Task: estimate the HSE06 result for an N atom (bonded to 3 Si at 1.77 to 1.82 Å; 2.9 Å from the defect's centre; 0.9 Å into the 4H-SiC from the interface at the C face (000-1) of 4H-SiC) at interstitial H (charge -1; 0.2 Å into the amorphous SiO2 from the interface at the C face (000-1) of 4H-SiC) in a stack of nitrided SiO2/4H-SiC (polar faces) (remark: one small model of the interface; atoms move off their sites).
Answer: ground-state intrinsic atomic orbital charge q_IAO of N -1.04 e